Calculated properties

| Crystal | Space group | Functional | Magnetic moment [μ_B/atom] |
|---|---|---|---|
| LiMgCdAlTe4 | I-4 | HSE06+D3 | 0.00 |